Computed values

[PBE0] ferroelectric orthorhombic hafnium oxide, defect pair of a scandium dopant on a hafnium site and a titanium dopant on a hafnium site: binding energy (positive if they attract) (Sc_Hf(0) + Ti_Hf(0) → Sc_Hf–Ti_Hf(0)) = 0.11 eV, binding energy (positive if they attract) (Sc_Hf(-1) + Ti_Hf(0) → Sc_Hf–Ti_Hf(-1)) = 0.10 eV, binding energy (positive if they attract) (Sc_Hf(-1) + Ti_Hf(-1) → Sc_Hf–Ti_Hf(-2)) = -0.13 eV, binding energy (positive if they attract) (Sc_Hf(-1) + Ti_Hf(-2) → Sc_Hf–Ti_Hf(-3)) = -0.34 eV